Crystal & Functional & Remark & Thermochemical threshold E_th(0 K) [eV] \\
\hline
V(SH)2⁻ + SH channel of dissociative attachment to V(SH)3 in the gas phase & PBE0-D3(BJ)//ωB97X-D3(BJ) & not checked against measurements & 1.19 \\